DFT results

compound  case  method  remark  substitutional zinc energy relative to the most stable zinc state there [eV]  energy of the Zn_Mo–V_Mo pair relative to the most stable Zn state there [eV]  relative energy of the Zn interstitial or interstitialcy, referenced to the most stable Zn state there [eV]
interfacial diffusion of Zn at the Mo(110)/β-Si₃N₄(0001) coincidence interface  15:2 supercell match, relative rotation 19.5°, with the strain (3.6% and 1.5%) applied to Si₃N₄  r²SCAN  this method missed its lab check; an idealized interface  0.00  0.96  0.63